compound & symmetry & system & theory & remark & result \\
\hline
TiRuSi & Pnma & -2% uniaxial strain along [010] & GGA-PBEsol & - & strain energy 3.004 meV per atom; uniaxial tensile stress (negative in compression) -3.237 GPa \\
Hf$_{2}$N$_{3}$Y & #139 & - & LAK & - & atomic volume 13 Å3/atom \\
Ag$_{2}$Ga$_{3}$SnZr$_{2}$ & #69 & - & r2SCAN+SOC & doubtful: it includes the strain energy of another functional's geometry & formation energy from the elements -0.4 eV/atom \\
As$_{2}$CaFeO$_{6}$ & #146 & - & PBEsol+SOC & - & net spin moment 0.4 μB/atom \\
La$_{2}$O$_{6}$ScY & #14 & +0.8% biaxial strain in the (001) plane & GGA-PBEsol & - & strain energy 1.409 meV per atom; average in-plane stress (tensile positive) 2.188 GPa \\
F$_{6}$MoNi & #148 & +1.2% uniaxial strain along [0001] & r²SCAN & - & net spin moment 0.0 μB/atom \\
C$_{5}$H$_{4}$I$_{2}$OS$_{2}$ & #15 & - & HSE06+D3(BJ) & - & minimum optical phonon frequency ω$_{min}$ at the Γ point (imaginary modes negative) 36.78 1/cm \\
AlAuSe$_{2}$ & #166 & - & GGA-PBEsol & - & orientationally averaged effective hole mass (harmonic average) 0.487 m_e; Hill shear modulus 20.55 GPa; E$_{VRH}$ 55.97 GPa; elastic constant C$_{11}$ 86.79 GPa; elastic constant C$_{12}$ 30.99 GPa \\
CdPb$_{2}$S$_{4}$Sn & #166 & - & SevenNet-l3i5 (machine-learned potential) & - & Hill shear modulus 20.68 GPa; E$_{VRH}$ 55.48 GPa; elastic constant C$_{11}$ 79.78 GPa; elastic constant C$_{12}$ 46.85 GPa; elastic constant C$_{13}$ 46.80 GPa; elastic constant C$_{33}$ 83.81 GPa \\
MnPd$_{2}$Ta & #139 & - & PBEsol+DMFT & not the ground state & maximum long-time d-shell magnetic moment in the paramagnetic phase 2.789 Bohr magnetons; largest instantaneous d-shell moment m$_{inst}$ 3.133 Bohr magnetons \\
C$_{6}$Si$_{3}$Ti$_{2}$V & #156 & +2% uniaxial strain along [11-20] & OFR2 & - & atomic volume 12 Å3/atom \\
La2Te2HF & P-6m2 & - & GGA-PBEsol & - & bulk modulus B$_{0}$ 71 GPa \\
ordered Sn$_{0.2}$Ge$_{0.8}$Se & #71 & +1% uniaxial strain along [001] & SOGGA11 & - & strain energy 0.508 meV per atom; uniaxial tensile stress (negative in compression) 0.692 GPa \\
InAl3SbAs3 & P1 & - & HSE & - & calculated E$_{g}$^dir 1.530 eV \\
ordered In$_{0.5}$Al$_{0.5}$Se & #15 & - & GGA-PBEsol & - & atomic volume 25 Å3/atom \\
Xe (xenon) & #229 & +2.4% shear strain between [001] and [110] & r2SCAN+D3(BJ) & - & strain energy 0.365 meV per atom; τ 0.077 GPa \\
AsBi$_{2}$PSc$_{4}$ & #10 & -1% biaxial strain in the (010) plane & OFR2 & - & mean density of states in a window of roughly ±0.2 eV centred on E$_{F}$ 0.233 states/eV per atom; strain energy 2.154 meV per atom; average in-plane stress (tensile positive) -1.546 GPa \\
NiO$_{6}$Sm$_{2}$Zn & #12 & - & GGA-PBEsol & - & atomic volume 11 Å3/atom \\
LuO$_{4}$W & #15 & - & PET-OMat-S (machine-learned potential) & - & bulk modulus B$_{0}$ 159 GPa \\
Bi$_{2}$CN$_{2}$O$_{2}$ & #194 & - & GGA-PBEsol & - & elastic Debye temperature θ$_{D}$ 250.2 K \\
LaLi$_{2}$Si$_{2}$ & #123 & - & vdW-DF2 & - & formation energy from the elements -0.4 eV/atom \\
Al$_{3}$Te$_{4}$ & #12 & - & GGA-PBEsol & - & atomic volume 26 Å3/atom \\
AlMn$_{3}$Ta$_{2}$ & #123 & -3.6% biaxial strain in the (110) plane, other dimensions held & DFT-LDA & - & net spin moment 0.2 μB/atom \\
TiMnPtAl & F-43m & - & r²SCAN & - & orientationally averaged effective hole mass (harmonic average) 0.468 m_e \\